{"compound": "MgIn2B2O6", "space_group": "P-1, No. 2", "method": "DFT-r2SCAN", "bulk modulus [GPa]": 93}
{"compound": "Tl4PbU3O12", "space_group": "Im-3m", "method": "DFT-r2SCAN", "V/N [Å3/atom]": 16.9}
{"compound": "ScBiAg2S4", "space_group": "P2/m, No. 10", "method": "r2SCAN+SOC", "VB spin splitting [meV]": 0.00, "coefficient α of the SOC-induced valence-band spin splitting [eV Å]": 0.00, "conduction-band spin splitting [meV]": 0.00, "conduction-band spin-splitting constant α [eV Å]": 0.00}
{"compound": "barium cobalt orthosilicate", "space_group": "P6_3, No. 173", "method": "r2SCAN+U", "net spin moment [μ_B/atom]": 0.00}
{"compound": "Mo2CoS4", "space_group": "C2/c, No. 15", "method": "DFT-r2SCAN", "net spin moment [μ_B/atom]": 0.00}
{"compound": "Co2CuNaCl6", "space_group": "C2/c, No. 15", "method": "r2SCAN+U+rVV10", "maximum integrated spin magnetization within an atomic sphere [Bohr magnetons]": 2.57, "stabilization energy of the best altermagnetic state over the best competing magnetic state [meV per magnetic atom]": -0.6}
{"compound": "VTiAs2", "space_group": "P-3m1, No. 164", "method": "DFT-r2SCAN", "Ti 3d contribution to N(EF) in states per eV per Ti atom": 0.95, "V 3d contribution to N(EF) in states per eV per V atom": 0.83, "As 4s contribution to N(EF) in states per eV per As atom": 0.006, "As 4p contribution to N(EF) in states per eV per As atom": 0.12}
{"compound": "Pd25Ge9", "space_group": "P-3, No. 147", "method": "DFT-r2SCAN", "bulk modulus [GPa]": 170}